First-principles data

HISS+SOC gives the (101) facet of tetragonal Ba4PSn [P4/mmm] (13.7 Å thin film) a WF of 1.7 eV.
HSE06 predicts that the (10-11) surface of MoPd4 [R-3m] (4.7 Å film) (remark: doubtful) has a density of electronic states g(E) within roughly 0.2 eV on either side of the Fermi level of 0.595 states/eV per atom.
r2SCAN+D3(BJ)-ATM gives the (10-10) facet of hexagonal HgLaPd [P-62m] (20.0 Å thin film) a WF of 3.1 eV.
r2SCAN gives a (010) film of PtCoGe (about 9 Å thick (on the ordered crystal's own axes), with Ru for the outermost Co) a density of electronic states g(E) within roughly 0.2 eV on either side of the Fermi level of 0.684 states/eV per atom, a spin polarization around the Fermi energy of -33.47 % and a maximum local spin moment of 1.712 μB.
HSE06 predicts that Ge substituting for Bi (site 2 of 2) in CaBi2HfO6 [R3] (1 in 6) has a calculated widest band gap in the vicinity of the Fermi level of 2.030 eV, a calculated E_gap (HOMO-LUMO) of 1.830 eV, a cell spin magnetic moment of 1 μB and a maximum local spin moment of 0.367 μB.
HSE06 predicts that BaGa2O4 [Ama2] has a calculated widest band gap in the vicinity of the Fermi level of 4.783 eV and a calculated E_gap (HOMO-LUMO) of 4.783 eV.
HSE06 gives a neutral In interstitial in InAlI4 [P21/m] (24-atom cell) a calculated widest band gap in the vicinity of the Fermi level of 2.403 eV and a calculated E_gap (HOMO-LUMO) of 0.000 eV.
LDA predicts that tetragonal Al3Co2Fe [P4/mmm] has a density of electronic states g(E) within roughly 0.2 eV on either side of the Fermi level of 0.588 states/eV per atom, a spin polarization around the Fermi energy of -48.39 % and a maximum local spin moment of 0.482 μB.
rev-vdW-DF2 gives the (001) facet of monoclinic Mo2NbV6 [C2/m] (8.7 Å thin film) a density of electronic states g(E) within roughly 0.2 eV on either side of the Fermi level of 1.413 states/eV per atom.
LDA gives the (010) facet of orthorhombic Ge6NiY2 [Amm2] (4.0 Å thin film) a WF of 4.5 eV.
r2SCAN+rVV10 predicts that osmium substituting for iron in hexagonal Fe2Ge3Mn3 [P6_3/mcm] (1 out of 8) has a substitutional energy of 0.6 eV.
HSE06 predicts that tetragonal Fe2Ge [I4/mmm] has a net magnetization of 1.9 μB per atom.
HLE17 gives monoclinic MgS2SeZn2 [Cm] a calculated widest band gap in the vicinity of the Fermi level of 3.151 eV and a calculated E_gap (HOMO-LUMO) of 3.151 eV.
PET-OMat-S (machine-learned potential) predicts that a neutral H interstitial in CeZn5 [P6/mmm] (36-atom cell, Ce-rich) has a formation enthalpy of 0.0 eV.
r2SCAN gives the (10-10) facet of hexagonal CaCd2 [P6_3/mmc] (15.4 Å thin film) a density of electronic states g(E) within roughly 0.2 eV on either side of the Fermi level of 0.506 states/eV per atom.
HSE06 gives Rh4Bi3PS4 [R3] an atomic volume of 18 A^3/atom.
r2SCAN+rVV10 predicts that trigonal Co2Fe7 [P-3m1] has an enthalpy of formation of -0.1 eV per atom.
r2SCAN+D4 predicts that antimony substituting for sulfur (next to 3 Cd and 1 Mg) in trigonal CdMgSSe [P3m1] (1 out of 8) (remark: doubtful: it includes the strain energy of another functional's geometry) has a substitutional energy of 3.2 eV.
HSEsol gives a neutral lanthanum interstitial in tetragonal CoGa4La2Ru3 [P-4m2] (30-atom supercell) a density of electronic states g(E) within roughly 0.4 eV on either side of the Fermi level of 0.387 states/eV per atom, a spin polarization around the Fermi energy of -1.37 %, a cell spin magnetic moment of 4.86 μB and a maximum local spin moment of 1.917 μB.
HSE06 predicts that the (101) facet of tetragonal Co2Fe6N [I4/mmm] (16.5 Å thin film) has a calculated band gap of 0.0 eV.
r2SCAN predicts that a neutral lanthanum interstitial in triclinic IrLa6P2Se3 [P-1] (supercell size: 36 atoms, reference: pure elements) has a formation enthalpy of 3.2 eV.
mBEEF gives monoclinic Cu2S5Sb2 [C2/m] a calculated band gap of 0.0 eV.
PBEsol+DMFT predicts that Na2PbMnCl6 [R3] has a maximum dynamically screened moment of a d shell in the paramagnetic state of 4.870 μB and a maximum instantaneous local moment of a d shell of 4.884 μB.
r2SCAN predicts that the (110) facet of cubic CoMoTiV [F-43m] (10.5 Å thin film) has a density of electronic states g(E) within roughly 0.2 eV on either side of the Fermi level of 0.771 states/eV per atom.
r2SCAN+rVV10 gives the (110) facet of tetragonal Al2CrMn [P4mm] (8.2 Å thin film) a WF of 4.7 eV.
r2SCAN gives the (010) facet of orthorhombic HfO8RuW2 [Cmm2] (3.4 Å thin film) a valence band maximum below the vacuum level of 6.7 eV.
SevenNet-0+D3(BJ) (machine-learned potential) predicts that copper substituting for gallium in gallium arsenide (1 out of 16) has a substitutional energy of 1.3 eV.
HSE06 predicts that hexagonal Ga6LaNi4 [P-6m2] has a calculated band gap of 0.0 eV.
r2SCAN gives a neutral F vacancy (site 1 of 3) in BaTiF5 [C2/c] (42-atom cell) a cell spin magnetic moment of 7 μB and a maximum local spin moment of 0.880 μB.
HSE06 gives the (100) facet of tetragonal AsLaRh2Sb [P4/nmm] (8.8 Å thin film) a calculated band gap of 0.0 eV.
r2SCAN gives a neutral O interstitial in TiMo2SiC4 [P3m1] (32-atom cell, from the pure elements) a formation enthalpy of -1.5 eV.
PET-OMat-S (machine-learned potential) gives triclinic Ag3Ca4MgSr4 [P1] an atomic volume of 37 A^3/atom.